Fm-3m Cu(111) on P63mc ZnS(0001)A [4H polytype] by r2SCAN+rVV10 (remark: this method failed a lab check: work of separation) => work of separation 1.31 J/m^2
P4/nmm BiOBr(001) on P42/mnm SnO2(100) by r2SCAN+rVV10 => work of separation 0.217 J/m^2, shortest interatomic distance across the interface 3.08 Å, interface dipole -0.0796 eV
interface between Rh<sub>2</sub>Ge and Ge(111) by r2SCAN with HSE06 band edges => electron Schottky barrier 0.654 eV, hole Schottky barrier -0.00133 eV
fcc Pb(100)/tetragonal CaHCl(001) interface by r2SCAN+rVV10 (remark: this method failed a lab check: work of separation) => work of separation 0.241 J/m^2
orthorhombic Li<sub>2</sub>PdO<sub>2</sub>(001) grown on trigonal CaCd<sub>2</sub>P<sub>2</sub>(0001) by r2SCAN+rVV10 with HSE06 band edges => valence band offset of the film with respect to the substrate -1.64 eV, conduction band offset of the film with respect to the substrate -0.00785 eV
bcc Cs(110)/fcc Pt(111) interface, lattice match 3 by r2SCAN+rVV10 => work of separation 1.49 J/m^2, shortest interatomic distance across the interface 3.25 Å, work function of the film minus that of the substrate -3.75 eV
C15 YPt<sub>2</sub>(111)/cubic ZrO<sub>2</sub>(111) interface by r2SCAN+rVV10 (remark: this method failed a lab check: work of separation) => work of separation 1.81 J/m^2
hexagonal YB<sub>2</sub>(11-20)/cubic BaNbO<sub>3</sub>(100) interface by r2SCAN+rVV10 => work of separation 2.03 J/m^2, shortest interatomic distance across the interface 2.22 Å, work function of the film minus that of the substrate 0.658 eV
cubic HfN(100)/cubic AlAs(110) interface by r2SCAN+rVV10 (remark: this method failed a lab check: work of separation) => work of separation 1.49 J/m^2
orthorhombic SrZnO<sub>2</sub>(001)/cubic BP(111)B interface by r2SCAN+rVV10 => work of separation 1.97 J/m^2, shortest interatomic distance across the interface 1.64 Å, interface dipole -2.44 eV
cubic ZnSe(111)A/tetragonal La<sub>2</sub>O<sub>2</sub>Te(101) interface, lattice match 3 by r2SCAN+rVV10 => work of separation 0.852 J/m^2, shortest interatomic distance across the interface 1.99 Å, interface dipole 2.14 eV
cubic ZnS(110) grown on monoclinic NdSe<sub>2</sub>(100) by r2SCAN+rVV10 with HSE06 band edges (remark: 4f levels left out) => valence band offset of the film with respect to the substrate -0.880 eV, conduction band offset of the film with respect to the substrate 2.08 eV
cubic GaAs(110)/tetragonal CuInS<sub>2</sub>(110) interface by r2SCAN+rVV10 => work of separation 1.46 J/m^2, shortest interatomic distance across the interface 2.34 Å, interface dipole -0.119 eV
P4/mmm TiAl(001) on F-43m InSb(110), fit 2 by r2SCAN+rVV10 => shortest interatomic distance across the interface 2.72 Å, interface dipole 0.277 eV
2D heterostructure ScOBr/WSeS by r2SCAN+rVV10 with HSE06 band edges => conduction band offset of the top layer with respect to the bottom layer 0.715 eV
FeSi<sub>2</sub> in Cmce, No. 64 by evGW0 from r2SCAN => minimum direct band gap (evGW0) 1.04 eV; vs measured: smallest direct gap 0.87 eV (β, 298 K, optical measurements)
cubic Cu<sub>3</sub>Au(100)/triclinic Nb<sub>2</sub>Se<sub>9</sub>(001) Schottky contact by r2SCAN+rVV10 with HSE06 band edges (remark: this method failed a lab check: a barrier's change between two metals on one substrate) => electron Schottky barrier 0.691 eV, hole Schottky barrier 0.797 eV
hexagonal Mg(0001)/hexagonal Hf(0001) interface by r2SCAN+rVV10 => work of separation 2.71 J/m^2, shortest interatomic distance across the interface 3.18 Å, work function of the film minus that of the substrate -0.746 eV
2D heterostructure PdS<sub>2</sub>/PtTe<sub>2</sub> by r2SCAN+rVV10 with HSE06 band edges => conduction band offset of the top layer with respect to the bottom layer -0.0589 eV
cubic CdTe(111)B/tetragonal BaTe<sub>3</sub>(100) interface by r2SCAN+rVV10 => shortest interatomic distance across the interface 2.74 Å
bcc Na(110)/Heusler Co<sub>2</sub>MnGe(110) interface by r2SCAN+rVV10 => work of separation 1.37 J/m^2, shortest interatomic distance across the interface 2.86 Å, work function of the film minus that of the substrate -1.68 eV
MAX-phase Ti<sub>2</sub>AlN(0001)/monoclinic Bi<sub>2</sub>Se<sub>3</sub>O<sub>10</sub>(100) interface by r2SCAN+rVV10 => shortest interatomic distance across the interface 1.76 Å, interface dipole -1.22 eV
monoclinic ZnWO<sub>4</sub>(110)/rhombohedral InF<sub>3</sub>(10-14) interface by r2SCAN+rVV10 => work of separation 1.67 J/m^2, shortest interatomic distance across the interface 1.99 Å, interface dipole -1.22 eV
hexagonal NiSb(10-11)/tetragonal Cu<sub>2</sub>CdSiTe<sub>4</sub>(001) Schottky contact by r2SCAN+rVV10 with HSE06 band edges (remark: this method failed a lab check: a barrier's change between two metals on one substrate) => electron Schottky barrier 0.524 eV, hole Schottky barrier 0.616 eV
cubic GeTe(100) grown on tetragonal ScVO<sub>4</sub>(110) by r2SCAN+rVV10 with HSE06 band edges => valence band offset of the film with respect to the substrate 3.78 eV, conduction band offset of the film with respect to the substrate -0.0770 eV
Ga<sub>2</sub>CoFe<sub>5</sub> in R3m, No. 160 by r2SCAN => epitaxial strain on GaAs(111) (best simple symmetry-preserving lattice match) 1.4 %
cubic HfRu(110)/tetragonal BaSrTi<sub>2</sub>O<sub>6</sub>(100) [perovskite (110)] Schottky contact by r2SCAN+rVV10 with HSE06 band edges (remark: this method failed a lab check: a barrier's change between two metals on one substrate) => electron Schottky barrier 0.104 eV, hole Schottky barrier 3.20 eV
I4/mmm In(001) on Pnnm NiSb2(101) by r2SCAN+rVV10 => work of separation 1.17 J/m^2, shortest interatomic distance across the interface 2.64 Å, work function of the film minus that of the substrate -0.831 eV
Fm-3m HfO2(110) on Cmcm MgTi2O5(001) by r2SCAN+rVV10 with HSE06 band edges => valence band offset of the film with respect to the substrate 0.683 eV, conduction band offset of the film with respect to the substrate 1.66 eV
Fddd TiSi2(111) on P63/m Si3N4(10-10), fit 2 by r2SCAN+rVV10 with HSE06 band edges (remark: this method failed a lab check: a barrier's change between two metals on one substrate) => electron Schottky barrier 3.32 eV, hole Schottky barrier 2.47 eV
4H-CdBr<sub>2</sub>(0001) [4H polytype]/tetragonal MgF<sub>2</sub>(101) interface by r2SCAN+rVV10 => work of separation 0.188 J/m^2, shortest interatomic distance across the interface 2.99 Å, interface dipole -0.395 eV
cubic BaO(100)/cubic Ge(110) interface, lattice match 2 by r2SCAN+rVV10 => work of separation 0.787 J/m^2, shortest interatomic distance across the interface 1.88 Å, interface dipole -2.67 eV